First-principles data

1. bilayer of GaSe-type Ga2SeTe (Te-Ga-Ga-Se from the bottom) on ZrSe2 sliding from AbC AccA to AbC BaaB stacking, site letters run upward, cations lowercase and anions uppercase, layers constrained to equal in-plane lattice constants: rev-vdW-DF2 (remark: not checked against measurements) unit-cell parameter 3.856 Å
2. 2L-MgCl2 (antiparallel, AbC AcB → AbC BaC sliding), atomic planes listed from the bottom, A/B/C for anions and a/b/c for cations: optB86b-vdW (remark: not checked against measurements) lattice parameter fixed to that of the isolated monolayer 3.626 Å, shift in the vacuum electrostatic potential step, Δ(V_above − V_below) 17.9 mV, reversible 2D polarisation P⊥ (half the absolute change in perpendicular dipole moment per unit area) 0.079 pC/m, peak interlayer shear stress τ_max 210 MPa, monolayer C11^2D 41.9 N/m, monolayer C12^2D 9.6 N/m
3. bilayer of α-In2Se3-type Al2Te3 (fourfold side down) on α-In2Se3-type Al2Te3 (fourfold side up) sliding from AcBbA BaAcB to AcBbA CbBaC stacking, atomic planes listed from the bottom, A/B/C for anions and a/b/c for cations: LDA (remark: not checked against measurements) lattice parameter fixed to that of the isolated monolayer 4.035 Å, peak interlayer shear stress (out of AcBbA CbBaC stacking) 339 MPa
4. a 4-layer stack of GaS in AbbA BccB CaaC BccB stacking, sites lettered from the bottom, anions in capitals: LDA (remark: not checked against measurements) lattice parameter fixed to that of the isolated monolayer 3.532 Å, electrostatic potential of the top vacuum region relative to the bottom one -23.3 mV, 2D polarization Pz (+z upward, normal to the layers) -0.206 pC/m
5. bilayer of GaSe-type GaInSe2 (Se-Ga-In-Se from the bottom) on GaSe-type GaInSe2 (Se-In-Ga-Se from the bottom) sliding from AbbA BccB to AbbA CaaC stacking, atomic planes listed from the bottom, A/B/C for anions and a/b/c for cations: LDA (remark: not checked against measurements) lattice parameter fixed to that of the isolated monolayer 3.823 Å, shift in the vacuum electrostatic potential step, Δ(V_above − V_below) 60.2 mV, reversible 2D polarisation P⊥ (half the absolute change in perpendicular dipole moment per unit area) 0.267 pC/m, barrier height along the sliding path 19.51 meV per unit cell, sliding energy barrier per unit area 1.541 meV Å⁻², peak interlayer shear stress τ_max 359 MPa
6. bilayer of PtSSe (S-Pt-Se from the bottom) sliding from AbC AbC to AbC BcA stacking, atomic planes listed from the bottom, A/B/C for anions and a/b/c for cations: r²SCAN+rVV10 lattice parameter fixed to that of the isolated monolayer 3.607 Å
7. ZrS2-supported SnSSe layer (Se-Sn-S bottom to top) under the AbC AcB → AbC BaC sliding transition, site letters run upward, cations lowercase and anions uppercase, layers constrained to equal in-plane lattice constants: rev-vdW-DF2 (remark: not checked against measurements) unit-cell parameter 3.706 Å, shift in the vacuum electrostatic potential step, Δ(V_above − V_below) -65.6 mV, reversible 2D polarisation P⊥ (half the absolute change in perpendicular dipole moment per unit area) 0.290 pC/m
8. AbBcBbA BcCaCcB to AbBcBbA CaAbAaC sliding transition of a parallel WSi2N4 bilayer, biaxial strain of +2%, stacking sequence read from the bottom up, capital letters denote anions: LDA (remark: not checked against measurements) lattice constant (fixed at the monolayer value under this strain) 2.943 Å, shift in the vacuum electrostatic potential step, Δ(V_above − V_below) -365.2 mV, reversible 2D polarisation P⊥ (half the absolute change in perpendicular dipole moment per unit area) 1.617 pC/m, barrier height along the sliding path 12.42 meV per unit cell, sliding energy barrier per unit area 1.656 meV Å⁻², peak interlayer shear stress τ_max 490 MPa
9. 5-layer MoSe2 stacked AbA BcB AbA BcB CaC from bottom to top, atomic planes listed from the bottom, A/B/C for anions and a/b/c for cations: optB86b-vdW (remark: not checked against measurements) lattice parameter fixed to that of the isolated monolayer 3.291 Å, electrostatic potential of the top vacuum region relative to the bottom one -104.9 mV, 2D polarization Pz (+z upward, normal to the layers) -0.929 pC/m
10. WS2 6-layer with stacking sequence AbA/BcB/CaC/BcB/CaC/BcB, atomic planes listed from the bottom, A/B/C for anions and a/b/c for cations: optB86b-vdW (remark: not checked against measurements) lattice parameter fixed to that of the isolated monolayer 3.168 Å, electrostatic potential of the top vacuum region relative to the bottom one -57.6 mV, 2D polarization Pz (+z upward, normal to the layers) -0.510 pC/m
11. bilayer of GaSe-type Ga2SeTe (Se-Ga-Ga-Te from the bottom) on GaSe-type Ga2SeTe (Te-Ga-Ga-Se from the bottom) sliding from AbbA BaaB to AbbA CbbC stacking, atomic planes listed from the bottom, A/B/C for anions and a/b/c for cations: optB86b-vdW (remark: not checked against measurements) lattice parameter fixed to that of the isolated monolayer 3.935 Å
12. parallel bilayer of H-WTe2 on HfS2 sliding from AbC AbA to AbC BcB stacking, site letters run upward, cations lowercase and anions uppercase, layers constrained to equal in-plane lattice constants: r²SCAN+rVV10 (remark: not checked against measurements) unit-cell parameter 3.582 Å, biaxial strain in the HfS2 layer -1.23 %, biaxial strain of the H-WTe2 layer 1.18 %
13. bilayer of GaSe-type GaInS2 (S-Ga-In-S from the bottom) on HfSe2 sliding from AbC AccA to AbC BaaB stacking, site letters run upward, cations lowercase and anions uppercase, layers constrained to equal in-plane lattice constants: rev-vdW-DF2 (remark: not checked against measurements) unit-cell parameter 3.734 Å, shift in the vacuum electrostatic potential step, Δ(V_above − V_below) -77.1 mV, reversible 2D polarisation P⊥ (half the absolute change in perpendicular dipole moment per unit area) 0.342 pC/m
14. SnS2-supported SnSSe layer (S-Sn-Se bottom to top) under the AbC AcB → AbC BaC sliding transition, site letters run upward, cations lowercase and anions uppercase, layers constrained to equal in-plane lattice constants: LDA (remark: not checked against measurements) unit-cell parameter 3.656 Å, shift in the vacuum electrostatic potential step, Δ(V_above − V_below) -73.6 mV, reversible 2D polarisation P⊥ (half the absolute change in perpendicular dipole moment per unit area) 0.326 pC/m, energy barrier for layer sliding, leaving AbC BaC stacking 27.61 meV per unit cell, area-normalized sliding barrier from AbC BaC stacking 2.385 meV Å⁻², energy barrier for layer sliding, leaving AbC AcB stacking 20.78 meV per unit cell
15. bilayer of MoSiGeN4 (N-Ge-N-Mo-N-Si-N from the bottom) on MoSi2N4 sliding from AbBcBbA BaAcAaB to AbBcBbA CbBaBbC stacking, site letters run upward, cations lowercase and anions uppercase, layers constrained to equal in-plane lattice constants: LDA (remark: not checked against measurements) unit-cell parameter 2.902 Å, shift in the vacuum electrostatic potential step, Δ(V_above − V_below) -99.3 mV, reversible 2D polarisation P⊥ (half the absolute change in perpendicular dipole moment per unit area) 0.440 pC/m, sliding barrier (out of AbBcBbA BaAcAaB stacking) 38.74 meV per unit cell, sliding barrier per area (out of AbBcBbA BaAcAaB stacking) 5.313 meV/Å², sliding barrier (out of AbBcBbA CbBaBbC stacking) 0.34 meV per unit cell
16. an α-In2Se3-type monolayer of In2Se2Te (Se-In-Se-In-Te from the bottom), relaxed from a polar start, fourfold metal below and sixfold above: GGA-PBEsol (remark: not checked against measurements) unit-cell parameter 4.131 Å
17. bilayer of SnSSe (Se-Sn-S from the bottom) on SnSSe (S-Sn-Se from the bottom) sliding from AbC AbC to AbC BcA stacking, atomic planes listed from the bottom, A/B/C for anions and a/b/c for cations: LDA (remark: not checked against measurements) lattice parameter fixed to that of the isolated monolayer 3.696 Å, sliding activation energy out of AbC AbC stacking 37.37 meV per unit cell, area-normalised sliding barrier from the AbC AbC stacking 3.159 meV Å⁻², sliding barrier relative to AbC BcA stacking 6.46 meV per unit cell, ideal interlayer shear strength for sliding from AbC AbC stacking 575 MPa
18. two-layer WSSe stack with atomic planes S, W, Se, Se, W, S from bottom to top, under interlayer sliding from AbA BcB into AbA CaC stacking, P⊥ = 8 GPa, sites bottom → top, anions uppercase: r²SCAN+rVV10 (remark: not checked against measurements) lattice parameter fixed to that of the isolated monolayer 3.237 Å, unsigned potential step across a free-standing WSSe layer on this lattice 0.716 V, shift in the vacuum electrostatic potential step, Δ(V_above − V_below) 215.2 mV, reversible 2D polarisation P⊥ (half the absolute change in perpendicular dipole moment per unit area) 0.953 pC/m, barrier height along the sliding path 54.79 meV per unit cell, sliding energy barrier per unit area 6.039 meV Å⁻²
19. bilayer of HfSSe (S-Hf-Se from the bottom) sliding from AbC AbC to AbC BcA stacking, atomic planes listed from the bottom, A/B/C for anions and a/b/c for cations: rev-vdW-DF2 (remark: not checked against measurements) lattice parameter fixed to that of the isolated monolayer 3.675 Å, shift in the vacuum electrostatic potential step, Δ(V_above − V_below) -48.9 mV, reversible 2D polarisation P⊥ (half the absolute change in perpendicular dipole moment per unit area) 0.216 pC/m
20. 5-layer stack of InSe in AbbA CaaC BccB CaaC AbbA stacking, atomic planes listed from the bottom, A/B/C for anions and a/b/c for cations: LDA (remark: not checked against measurements) lattice parameter fixed to that of the isolated monolayer 3.951 Å, electrostatic potential of the top vacuum region relative to the bottom one 0.0 mV, 2D polarization Pz (+z upward, normal to the layers) 0.000 pC/m
21. parallel-oriented bilayer of GaSe-type AlTe sliding with AbbA BccB as the initial and AbbA CaaC as the final stacking, atomic planes listed from the bottom, A/B/C for anions and a/b/c for cations: optB86b-vdW (remark: not checked against measurements) lattice parameter fixed to that of the isolated monolayer 4.080 Å, shift in the vacuum electrostatic potential step, Δ(V_above − V_below) 50.9 mV, reversible 2D polarisation P⊥ (half the absolute change in perpendicular dipole moment per unit area) 0.225 pC/m, monolayer C11^2D 60.4 N/m, monolayer C12^2D 14.3 N/m
22. a 4-layer stack of GaSe in AbbA BccB CbbC BaaB stacking, sites lettered from the bottom, anions in capitals: LDA (remark: not checked against measurements) lattice parameter fixed to that of the isolated monolayer 3.706 Å, electrostatic potential of the top vacuum region relative to the bottom one -60.7 mV, 2D polarization Pz (+z upward, normal to the layers) -0.537 pC/m
23. bilayer of H-WSeTe (Te-W-Se from the bottom) on H-WSeTe (Se-W-Te from the bottom) sliding from AbA BcB to AbA CaC stacking, atomic planes listed from the bottom, A/B/C for anions and a/b/c for cations: rev-vdW-DF2 (remark: not checked against measurements) lattice parameter fixed to that of the isolated monolayer 3.414 Å, shift in the vacuum electrostatic potential step, Δ(V_above − V_below) 63.3 mV, reversible 2D polarisation P⊥ (half the absolute change in perpendicular dipole moment per unit area) 0.280 pC/m, monolayer C11^2D 108.9 N/m, monolayer C12^2D 17.8 N/m
24. bilayer of GaSe-type Ga2SSe (S-Ga-Ga-Se from the bottom) sliding from AbbA BccB to AbbA CaaC stacking, atomic planes listed from the bottom, A/B/C for anions and a/b/c for cations: r²SCAN+rVV10 lattice parameter fixed to that of the isolated monolayer 3.664 Å
25. a 6-layer stack of WSe2 in AbA BcB AbA CaC BcB CaC stacking, sites lettered from the bottom, anions in capitals: optB86b-vdW (remark: not checked against measurements) lattice parameter fixed to that of the isolated monolayer 3.297 Å, electrostatic potential of the top vacuum region relative to the bottom one 50.8 mV, 2D polarization Pz (+z upward, normal to the layers) 0.450 pC/m
26. SnSe2-supported SnSSe layer (S-Sn-Se bottom to top) under the AbC AcB → AbC BaC sliding transition, site letters run upward, cations lowercase and anions uppercase, layers constrained to equal in-plane lattice constants: r²SCAN+rVV10 (remark: not checked against measurements) unit-cell parameter 3.774 Å, biaxial strain in the SnSe2 layer -1.08 %, biaxial strain imposed on the SnSSe (S-Sn-Se from the bottom) layer 1.02 %, unsigned potential step across a free-standing SnSSe layer on this lattice 0.300 V, shift in the vacuum electrostatic potential step, Δ(V_above − V_below) -42.8 mV, reversible 2D polarisation P⊥ (half the absolute change in perpendicular dipole moment per unit area) 0.190 pC/m